According to LAK, PtAgCuIn (Pmmm) has a calculated band gap of 0.00 eV. At the r2SCAN level, TiTaAl2 (P4/mmm) shows a calculated band gap of 0.00 eV. At the PBE level, Ru4Ir (P-3m1) (-1% uniaxial strain along [0001]) shows a calculated band gap of 0.00 eV. According to PBE, ordered Ge0.2Si0.8C (Cm) (at 4 GPa) has a calculated band gap of 1.40 eV.